First-principles data

BaSrAl8 (C2/m), Al-site Zn (site 3 of 3), site fraction 1/24 / DFT-PBEsol / substitutional energy -0.23 eV
Si4Ge3Sn (P1), Sb substituting for Sn, 1 in 4 / LAK (remark: doubtful: it includes the strain energy of another functional's geometry) / substitutional energy 0.69 eV
willemite-II Si3N4 (I-43d), Al substituting for Si, 1 in 12 / SevenNet-0 (machine-learned potential) / substitutional energy 0.64 eV
Hg5In2Te8 (I-4m2), Tl substituting for Hg (site 1 of 2), 1 in 10 / DFT-PBE (remark: doubtful: it includes the strain energy of another functional's geometry) / substitutional energy 0.46 eV
SrAlSi (P-6m2), Al-site Cd, site fraction 1/8 / DFT-PBEsol / substitutional energy 0.13 eV
indium sulfide (In2S3) (P61), In-site Al (5-fold site), site fraction 1/12 / DFT (r2SCAN) (remark: doubtful: it includes the strain energy of another functional's geometry) / substitutional energy -1.05 eV
NbSnS4 (P-3m1), Sn-site Ga, site fraction 1/4 / DFT (LDA) (remark: doubtful: it includes the strain energy of another functional's geometry) / substitutional energy -0.17 eV
AuBe5-type ZrNi5, Zr-site Ti, site fraction 1/4 / PET-OMat-S (machine-learned potential) / substitutional energy 0.66 eV
carbon (C) (Ia-3), B on a lattice site, site fraction 1/32 / DFT-PBE (remark: doubtful: it includes the strain energy of another functional's geometry) / substitutional energy 1.34 eV
BaSrNb2O6 (I4/mmm), In substituting for Nb, 1 in 6 / DFT (LDA) / substitutional energy 3.19 eV
ScTaMo4 (F-43m), Ta-site Ti, site fraction 1/4 / MACE-MPA-0 (machine-learned potential) / substitutional energy 0.07 eV
InGa3As4 (Cm), As-site P (site 1 of 8), site fraction 1/24 / SevenNet-l3i5+D3(BJ) (machine-learned potential) / substitutional energy -0.14 eV
YScAlN3 (P3m1), C substituting for N (next to 3 Al and 3 Sc), 1 in 12 / SevenNet-l3i5 (machine-learned potential) / substitutional energy 3.06 eV
LaAu (Cmcm), K substituting for La, 1 in 12 / DFT (r2SCAN) / substitutional energy 1.61 eV
W4Ge3Si5 (Amm2), Ge-site Al (site 2 of 3), site fraction 1/6 / DFT (LDA) (remark: doubtful: it includes the strain energy of another functional's geometry) / substitutional energy -0.55 eV
Si7C (P-43m), C-site P, site fraction 1/4 / DFT-PBE / substitutional energy -1.51 eV